| crystal | case | theory | remark | result |
|---|---|---|---|---|
| B occupying an interstitial site at the CsCl-type RuAl Σ5 (210)/[001] symmetric tilt grain boundary | 2.51 solutes per nm² of boundary | LAK + Landauer transport | the same calculation in r2SCAN missed its lab check on pure metals' clean boundaries; the solute changed the boundary's structure; may not be converged | segregation-induced change in GB specific resistance -0.19 fΩ m²; RA 1.76 fΩ m²; mean electron reflectivity 70.0 %; Landauer conductance per unit area 0.3985 ×10¹⁵ S/m² |
| C interstitial at the asymmetric 70° (10 -6 -4 1)/(8 -6 -2 -9) grain boundary in hcp Ru | site ranked 89 of 94 by stability with a machine-learned interatomic potential (1 = most stable), 0.99 solute atoms/nm² | r2SCAN + Landauer transport | this method missed its lab check on pure metals' clean boundaries | segregation-induced change in GB specific resistance 0.085 fΩ m²; RA 0.844 fΩ m²; mean electron reflectance with the (10 -6 -4 1) grain as the incident side 54.4 %; mean electron reflectance with the (8 -6 -2 -9) grain as the incident side 59.9 %; Landauer conductance per unit area 0.6765 ×10¹⁵ S/m² |
| Si at the Σ11(113)[1-10] STGB in bcc Mo | occupying Mo lattice sites, 3.04 solutes per nm² | PBEsol + Landauer transport | the same calculation in r2SCAN missed its lab check on pure metals' clean boundaries; may not be converged | segregation-induced change in GB specific resistance 0.25 fΩ m²; RA 1.07 fΩ m²; mean electron reflectivity 57.3 %; Landauer conductance per unit area 0.5374 ×10¹⁵ S/m² |
| sulfur at a Σ3 (112)[1-10] symmetrical tilt grain boundary in face-centered cubic copper | occupying Cu lattice sites, 1.6 solutes per nm² | LAK + Landauer transport | the same calculation in r2SCAN missed its lab check on pure metals' clean boundaries; may not be converged | segregation-induced change in GB specific resistance 0.261 fΩ m²; RA 0.370 fΩ m²; mean electron reflectivity 29.4 %; Landauer conductance per unit area 0.7939 ×10¹⁵ S/m² |
| Cl at the Σ5 CSL twist boundary on the (001) plane of fcc Rh | occupying Rh lattice sites, 2.77 solutes per nm² | r2SCAN + Landauer transport | this method missed its lab check on pure metals' clean boundaries; may not be converged | segregation-induced change in GB specific resistance 0.129 fΩ m²; RA 0.527 fΩ m²; mean electron reflectivity 55.6 %; Landauer conductance per unit area 1.056 ×10¹⁵ S/m² |
| aluminum-containing Σ = 3 (111)[1-10] symmetrical tilt (coherent twin) boundary in face-centred cubic Ir | occupying Ir lattice sites, 3.12 solutes per nm² | PBEsol+SOC + Landauer transport | the same calculation in r2SCAN missed its lab check on pure metals' clean boundaries; may not be converged | segregation-induced change in GB specific resistance 0.278 fΩ m²; RA 0.416 fΩ m²; mean electron reflectivity 43.0 %; Landauer conductance per unit area 1.035 ×10¹⁵ S/m² |
| Ni substituting for Al at the Σ9 (221)[1-10] symmetric tilt grain boundary in CsCl-type NiAl | 4.06 solute atoms per nm² | LAK + Landauer transport | the same calculation in r2SCAN missed its lab check on pure metals' clean boundaries; a lower structure may exist; may not be converged | segregation-induced change in GB specific resistance 0.090 fΩ m²; RA 1.27 fΩ m²; mean electron reflectivity 57.3 %; Landauer conductance per unit area 0.4508 ×10¹⁵ S/m² |
| θ-CuAl2 (112)[1-10] symmetric tilt grain boundary with Si replacing Al | 1.21 solutes per nm² of boundary | PBEsol + Landauer transport | the same calculation in r2SCAN missed its lab check on pure metals' clean boundaries; may include another fault beside the boundary; a lower structure may exist; may not be converged | segregation-induced change in GB specific resistance 0.048 fΩ m²; RA 0.564 fΩ m²; mean electron reflectivity 36.7 %; Landauer conductance per unit area 0.6507 ×10¹⁵ S/m² |